Simulation summary

r2SCAN meta-GGA run on CsRb2OsO4 in #119, Rh_Os defect, sublattice concentration 1/4 (remark: doubtful: the cells may differ in a second way, such as a distortion that only some of them made, so their differences needn't come from the stated change) finished: average DOS within approximately ±0.4 eV of the Fermi level = 0.228 states/eV per atom, near-E_F spin polarization = 44.72 %
DFT (PBEsol) run on AgInSeTe in R3m, As substituting for Te, 1 in 7 finished: average DOS within approximately ±0.4 eV of the Fermi level = 0.279 states/eV per atom
BEEF-vdW run on Sr3Ga3Al2 in #11, neutral V_Sr defect (15-fold site), periodic cell with 32 atoms finished: average DOS within approximately ±0.4 eV of the Fermi level = 0.437 states/eV per atom
r²SCAN-L run on 1T-tantalum disulfide in #164, Ti_Ta defect, sublattice concentration 1/9 finished: average DOS within approximately ±0.4 eV of the Fermi level = 0.476 states/eV per atom
DFT (PBEsol) run on NiPt in #26, Mn_Ni defect (next to 6 Ni and 6 Pt), sublattice concentration 1/12 finished: average DOS within approximately ±0.4 eV of the Fermi level = 1.450 states/eV per atom, near-E_F spin polarization = -27.50 %, total magnetization of the cell = 12.22 μB, largest local magnetic moment (spin contribution) = 3.204 μB
DFT-LDA run on NiNbP2 in P63/mmc, Ta substituting for Nb, 1 in 8 finished: average DOS within approximately ±0.4 eV of the Fermi level = 0.388 states/eV per atom
SOGGA11 run on HfTiN in #12, neutral Hf_i defect, periodic cell with 36 atoms finished: average DOS within approximately ±0.4 eV of the Fermi level = 0.654 states/eV per atom
HSE06 hybrid DFT run on TiTaCu2Ge4 in #99, neutral V_Ta defect, periodic cell with 32 atoms finished: average DOS within approximately ±0.4 eV of the Fermi level = 0.293 states/eV per atom
r2SCAN meta-GGA run on Ge10Si5C in #6, Al_Ge defect (site 3 of 10), sublattice concentration 1/20 finished: average DOS within approximately ±0.4 eV of the Fermi level = 0.106 states/eV per atom
r²SCAN+SOC run on Sc7CBr12 in #146, Bi_Sc defect (6-fold site), 14.3% Bi substitution (remark: doubtful: a missing or small moment may come from starting with too little spin, or none) finished: average DOS within approximately ±0.4 eV of the Fermi level = 0.362 states/eV per atom
HSE06 hybrid DFT run on Nb2PtSi2 in #12, neutral V_Pt defect, periodic cell with 30 atoms (remark: doubtful: the average over energy may be far from the value at the Fermi level itself, and can even change the other way) finished: average DOS within approximately ±0.4 eV of the Fermi level = 0.281 states/eV per atom
r²SCAN+SOC run on MgTiTa in P4/nmm finished: average DOS within approximately ±0.4 eV of the Fermi level = 0.920 states/eV per atom
optB88-vdW run on Ba5Ca in #38, neutral Ba_Ca defect, periodic cell with 36 atoms finished: average DOS within approximately ±0.4 eV of the Fermi level = 1.567 states/eV per atom
AM05 run on Yb5Cu2Cd in #69, Lu_Yb defect (3-fold site), sublattice concentration 1/20 finished: average DOS within approximately ±0.4 eV of the Fermi level = 0.617 states/eV per atom
DFT (PBEsol) run on Mn5Ga6 in #71 finished: average DOS within approximately ±0.4 eV of the Fermi level = 0.671 states/eV per atom, near-E_F spin polarization = -36.02 %, largest local magnetic moment (spin contribution) = 2.457 μB
HSE06 hybrid DFT run on Sr2Pt3Zn6 in P-62m finished: average DOS within approximately ±0.4 eV of the Fermi level = 0.316 states/eV per atom
DFT (PBEsol) run on Fe15Ni in #221, neutral V_Fe defect (site 1 of 4), periodic cell with 32 atoms finished: average DOS within approximately ±0.4 eV of the Fermi level = 0.998 states/eV per atom, near-E_F spin polarization = 14.15 %, largest local magnetic moment (spin contribution) = 2.389 μB
DFT-LDA run on Ti3Ta3Ge4 in #38 finished: average DOS within approximately ±0.4 eV of the Fermi level = 0.413 states/eV per atom
DFT (PBEsol) run on NiAu2In in #123, Pt_Au defect, sublattice concentration 1/16 finished: average DOS within approximately ±0.4 eV of the Fermi level = 0.460 states/eV per atom
HSE06 hybrid DFT run on AuAg5Zn6 in #65, Al_Zn defect (next to 6 Ag and 2 Au), sublattice concentration 1/18 finished: average DOS within approximately ±0.4 eV of the Fermi level = 0.213 states/eV per atom
DFT-LDA run on Ga3BN2As2 in #8, neutral V_As defect (next to 2 B and 2 Ga), periodic cell with 32 atoms finished: average DOS within approximately ±0.4 eV of the Fermi level = 0.136 states/eV per atom
r2SCAN meta-GGA run on Sr5Cu3 in #69 finished: average DOS within approximately ±0.4 eV of the Fermi level = 0.667 states/eV per atom
DFT (PBEsol) run on HfWTi2O8 in #65 finished: average DOS within approximately ±0.4 eV of the Fermi level = 0.527 states/eV per atom, polycrystalline shear modulus in the Voigt-Reuss-Hill approximation = 98.91 GPa, Hill-averaged Young's modulus = 260.3 GPa, Hill-averaged Poisson ratio = 0.316, speed of sound (longitudinal, polycrystalline) = 7.084 km s⁻¹, v_t (polycrystal) = 3.677 km s⁻¹
HISS run on V7Ru in #229, neutral Ru_V defect (next to 2 Ru and 6 V), periodic cell with 32 atoms finished: average DOS within approximately ±0.4 eV of the Fermi level = 0.911 states/eV per atom